DFT results

1. clean Mo(110) surface, C atom (bonded to H and 2 C, and to 2 Mo of the surface; one of 2 alike) of intact adsorbed Mo(C6H6)2, adsorption density 0.89 nm⁻²: r2SCAN ΔSCF on r2SCAN+rVV10 geometries (remark: not checked against measurements; partly dissociated, with a bond stretched by over 18%; at best metastable, as a reacted form is lower) core-level C 1s binding-energy shift (relative to C bonded to H, 2 C and Mo in gaseous Mo(C6H6)2, after adding the adsorbate-free surface's work function) -1.12 eV, initial-state part of the C 1s shift (relative to C bonded to H, 2 C and Mo in gaseous Mo(C6H6)2, after adding the adsorbate-free surface's work function) 1.44 eV, final-state (screening) part of the C 1s shift (relative to C bonded to H, 2 C and Mo in gaseous Mo(C6H6)2, after adding the adsorbate-free surface's work function) -2.56 eV
2. TiO2:Zr (rutile, 5 Zr_Ti in 8 f.u.), one quasi-random cell, stress-free, space group Imm2, the ideal rutile cell's axes a ≤ b, single domain at 0 K and fixed strain: r2SCAN+rVV10 with PBEsol's Born charges and ε∞ (remark: this method missed its lab check; the cell is polar, so this may be a frozen ferroelectric's response; undoped rutile TiO2 comes out much too soft) relative permittivity ε_r in the c direction from the D–E chord between ±1 MV/cm 55.3, change in c-axis polarization from 0 to 1 MV/cm 4.80 μC/cm2, energy stored per unit volume in a 1 MV/cm field parallel to c 2.39 J/cm³
3. gas-phase dissociative ionization e⁻ + RhCp(cod) → RhCp + cod⁺ + 2 e⁻, cod: 1,5-cyclooctadiene: r2SCAN-D4//ωB97X-D3(BJ) (remark: not checked against measurements) thermodynamic energy threshold E_thr at 0 K 12.16 eV
4. hydroxylated α-cristobalite SiO2(101) (single silanols, 4.9 OH/nm²), O atom (in H3HfO3; bonded to H and Hf; accepting an H bond from O; one of 3 alike) of the adsorbed product of the step O-HfCl(OH)2* + H2O → O-Hf(OH)3* + HCl (earlier: HfCl4 binds at O-H and loses Cl as HCl, then H2O replaces the grafted group's Cl with OH, releasing HCl (twice)), adsorption density 0.61 nm⁻²: PBEsol ΔSCF on r2SCAN+rVV10 geometries (remark: its lab check passed, but had no case like this; the product may have lower forms) O 1s XPS binding energy referred to the vacuum level of the surface before adsorption and calibrated to a single measured peak 537.76 eV, O 1s binding energy shift relative to the substrate peak -0.18 eV
5. isolated La⁰–Os⁰ atom pair, pair energy minus the sum of the isolated-atom energies, lowest state found: scalar-relativistic LDA (remark: not checked against measurements) interaction energy ΔE_int at 0.9 Å 503.3 eV, interaction energy ΔE_int at 1 Å 307.0 eV
6. hydroxylated monoclinic HfO2(-111) surface (2.3 terminal OH/nm², 2.3 bridging OH/nm²), surface O atom (bonded to 2 H and Hf; donating an H bond to O; 0.2 Å above the adsorbate-free surface's top heavy atom) beside intact adsorbed Mo(CO)6, adsorption density 0.76 nm⁻²: r2SCAN ΔSCF on r2SCAN+rVV10 geometries (remark: its lab check passed, but had no case like this; a bond of the surface opens) O 1s XPS binding energy referred to the vacuum level of the surface before adsorption and calibrated to a single measured peak 539.54 eV, O 1s binding energy shift relative to the substrate peak 4.34 eV, initial-state term of ΔE_B(O 1s) relative to the substrate line 2.32 eV, O 1s core-level shift from the substrate line (final-state part only) 2.02 eV
7. OH-terminated α-Al2O3(0001) with 15.3 bridging OH nm⁻², band of the bend of OH bonded to two Al (the highest in wavenumber of 3 such; 8 modes per cell) at the reacting site before the step O-H* + HfI4 → O-HfI3* + HI, simulation cell of 1.4 nm²: r2SCAN+rVV10 (remark: such values missed their lab check in r2SCAN+rVV10) intensity-weighted centroid of the harmonic frequencies 923 cm^-1, harmonic band position after H → D exchange 694 cm^-1
8. Al(C2H5)2Br* dissociation to Al(C2H5)2* + Br* on the (110) face of the γ phase of TiAl, Al-terminated: harmonic transition-state theory on rev-vdW-DF2 (remark: this method missed its lab check on barriers; a reactant or product has no intact minimum; further bonds break past the saddle) decadic logarithm of the forward rate coefficient in s⁻¹ at 200 °C 11.3, decadic logarithm of the forward rate coefficient in s⁻¹ at 300 °C 11.6, decadic logarithm of the forward rate coefficient in s⁻¹ at 400 °C 11.7, log10 of the fraction of gas-phase collisions with the surface that lead to reaction at 300 °C 0.0
9. gas-phase dissociative ionization e⁻ + IrCp(cod) → Ir(cod)⁺ + Cp + 2 e⁻, cod: 1,5-cyclooctadiene: PBE0-D3(BJ)//ωB97X-D3(BJ) (remark: not checked against measurements) thermodynamic energy threshold E_thr at 0 K 10.72 eV
10. rutile magnesium fluoride, phosphorus in an interstitial position: r2SCAN with HSE06 band edges (remark: a lower state may be missing; an unsure finite-size correction; a charge may not be stable; the host's gap may be too narrow) charge-state transition level (2-/3-) referenced to the VBM 8.28 eV, charge-state transition level (2-/3-) under the CBM 1.19 eV
11. gas-phase dissociative ionization e⁻ + nPrOH → CH3CH2CHOH + H⁺ + 2 e⁻, parent molecule: 1-propanol: B2GP-PLYP-D3(BJ)//ωB97X-D3(BJ) (remark: this method's mean absolute error is over its lab check's limit) thermodynamic energy threshold E_thr at 0 K 17.51 eV
12. amorphous InGaZnO4 (cooled at 270 K/ps), O atom (bonded to 1 Ga and 3 Zn at 1.90 to 2.06 Å), defect-free, quenched sample 3: r2SCAN with semicore states (remark: such values missed their lab check; a learned potential made the glass) ¹⁷O quadrupole coupling constant (C_Q) 2.32 MHz
13. the third transition state in the aqueous cleavage of the Si-Si bond of SiH2(OH)-Si(SiH3)2GeH3 (a cluster model of SiGe) by HF, 3 further explicit waters, etchant at 1 mol/L, associative path; at this point: H transfer: ωB97M-V/SMD//B3LYP-D4 IAO charge on the central Si atom 1.45 e, leaving Si atom charge (IAO) -0.40 e
14. amorphous SiBCN with 8% H (modelled as Si28B24N54C8H10), one CH4 molecule: PBE0-D3(BJ) on r2SCAN+rVV10 geometries (remark: not checked against measurements; the glass is a bond-switching model; for the intact gas, which may also react with the glass; in some cells counted from a lower form of the glass) migration barrier from the lowest-energy site to the highest saddle point on the most favorable path through the glass, median across 5 simulation cells 2.12 eV
15. the reaction HCOOH* → COOH* + H* on Ru(0001): optB88-vdW//rev-vdW-DF2 (remark: not checked against measurements) ΔE of reaction with adsorbates at infinite separation -0.64 eV
16. gaseous RhCp(NH3)⁻, doublet, rearranged, anion of: ammine(cyclopentadienyl)rhodium: ωB97M-V//ωB97X-D3(BJ) (remark: the ion is at best metastable) quartet-state electronic energy with respect to the doublet state 0.25 eV
17. one K atom on a free-standing octahedral (1T) ZrS2 monolayer missing one S atom from the upper face and a nearest S atom from the lower face, adatom at its adsorption site, supercell with 46 sheet atoms: HSE06+rVV10 on r2SCAN+rVV10 geometries (remark: the spin state depends on the k-mesh) highest occupied eigenvalue aligned to the electrostatic vacuum potential on the atom's side -4.21 eV, lowest unoccupied eigenvalue aligned to the electrostatic vacuum potential on the atom's side -3.91 eV
18. bulk SnF4 crystal [I4/mmm], etch reaction SnF4(s) + 4 CH4(g) → Sn(CH3)4(g) + 4 HF(g): rev-vdW-DF2//r2SCAN+rVV10 (remark: only r2SCAN+rVV10 has a lab check's verdict) ΔE_overall per atom removed 4.49 eV
19. diamond-cubic germanium [Fd-3m, No. 227], substitutional titanium dopant, ground-state configuration in each charge state: r2SCAN defect relaxation volume in charge state -1 at E_F = E_VBM 9.0 Å3, charge-state -1 relaxation volume, Fermi level pinned to the conduction band edge 1.5 Å3, lowest (most negative or least positive) strain derivative of the formation energy among defect orientations, (001) biaxial tension, charge state -1, Fermi level at the valence band maximum -66 meV/%, maximum dE_f/dε over defect orientations for biaxial tensile strain in the (001) plane, q = -1, E_F at the VBM -46 meV/%, lowest slope of formation energy vs. tensile strain among defect orientations, uniaxial stress along [110], charge -1, Fermi level at the valence band maximum -32 meV/%, strain coefficient of the formation energy (tension positive) for uniaxial loading along [110] with free lateral relaxation, most positive over orientations, charge -1, Fermi level at E_V -22 meV/%
20. gaseous WCl5(C2H4)⁻, anion of: pentachloro(ethylene)tungsten: ωB97M-V//ωB97X-D3(BJ) spin multiplicity of the ground state 3
21. OSG (SiCOH) with one methyl group per three Si atoms (modeled as Si30C10O55H30), reaction Si-O + HF → Si-F + H-O of one molecule with one Si-O bond, averaged over 3 representative bonds: PBE0-D3(BJ) on r2SCAN+rVV10 geometries (remark: the same calculation in r2SCAN+rVV10 missed its lab check on reaction energies; the glass is a bond-switching model) ΔE_rxn (vs. free molecule + empty glass, negative = favourable) 0.12 eV
22. gas-phase reaction Co(triaz)3 → Co(triaz)2 + triaz, triaz: 1,3-diisopropyltriazenido: r2SCAN-D4//PBE0-D3(BJ) (remark: not checked against measurements; the functionals disagree widely; a ground state's spin is unsure) bond dissociation enthalpy, ΔH_298 239.4 kJ/mol
23. gaseous Bi(OtBu), name: (tert-butoxo)bismuth: ωB97M-V without VV10//ωB97X-D3(BJ) electric dipole moment 1.45 D
24. gas-phase ligand exchange WH2Cp2 + SiH2Cl2 → WHCp2Cl + SiH3Cl: ωB97X-D3(BJ) length of the newly formed W–Cl bond in the first product 2.45 angstrom, Mayer bond order (MBO) of the newly formed W–Cl bond in the first product 0.83, Hirshfeld atomic charge of tungsten in product 1 0.27 e, r(Si–H) for the bond formed in the second product 1.48 angstrom, second-product Mayer bond order for the newly created Si–H bond 0.95, Hirshfeld charge at the Si center of the second product 0.34 e
25. fcc iridium [Fm-3m, No. 225], substitutional cobalt dopant: r2SCAN (remark: the same calculation in PBEsol missed its lab check) trace of the relaxation volume tensor -2.3 Å3, strain derivative of the formation energy under tensile biaxial strain in the (111) plane 82 meV/%, formation energy change per unit tensile strain under [100] uniaxial stress 24 meV/%
26. the gas-phase dissociation CFCl3 → CFCl2 + Cl: PBE0-D3(BJ)//ωB97X-D3(BJ) (remark: not checked against measurements) energy required to break the bond at T = 0 K 3.09 eV
27. amorphous In-Zn oxide (In:Zn = 1:3), O atom (bonded to 2 In and 2 Zn at 1.98 to 2.18 Å), defect-free, quenched sample 2: r2SCAN with semicore states (remark: such values missed their lab check; a learned potential made the glass) ¹⁷O quadrupole coupling constant (C_Q) 3.21 MHz
28. AlBrCl(ads) on Al3Ti(110) with Al termination: r2SCAN+rVV10//rev-vdW-DF2 (remark: the same calculation in rev-vdW-DF2 missed its lab check) formation energy relative to Al(s), HBr(g), HCl(g) and H2(g) -3.64 eV
29. C [Fd-3m], interstitial C next to interstitial H, charge 0, spin 1/2, about Cs symmetry, nucleus: C with 1 H at 1.01 Å and 3 C at 1.32 to 1.44 Å, part of the defect, 1.32 Å from the atom with the most spin: HSE06 carbon-13 contact hyperfine coupling -27.4 MHz, ¹³C anisotropic hyperfine parameter b (A∥ = a + 2b) -2.36 MHz, Voronoi spin population of the atom 0.002 electrons, spin-up minus spin-down s occupation in the atom's PAW sphere -0.004 electrons, atomic p spin population ρ_p (PAW sphere) -0.014 electrons
30. beta-silicon nitride, carbon in an interstitial position, total magnetization (μB): 0 for q = +4, 1 for q = +3: HSE06 (remark: an unsure charge correction; such energies were too low in their lab check) vertical emission energy for radiative capture of an electron by the defect in charge state +4 4.45 eV, vertical photoionisation energy for hole release from charge state +4 1.31 eV
31. the reaction SiCl* + H* → HCl* + Si* on Si-terminated tetragonal MoSi2(112): harmonic transition-state theory on r2SCAN+rVV10//rev-vdW-DF2 (remark: the same calculation in rev-vdW-DF2 missed its lab check on barriers; the surface itself rearranges) log₁₀(k_1/s⁻¹), forward step, per site with θ = 1 for each adsorbed reactant, T = 200 °C -4.9, log₁₀(k_1/s⁻¹), forward step, per site with θ = 1 for each adsorbed reactant, T = 300 °C -1.7, log₁₀(k_1/s⁻¹), forward step, per site with θ = 1 for each adsorbed reactant, T = 400 °C 0.5, log10 of the backward rate constant in site⁻¹ s⁻¹ at 300 °C and unit coverages 8.9
32. monoclinic ZrO2 (P21/c) alloyed with Sr and Mo at 6.25% and 6.25% of the metal sites, respectively, σ = 0, single SQS configuration, Zr28Sr2Mo2O64: PBEsol (remark: not checked against measurements) tr(ε_∞)/3 5.52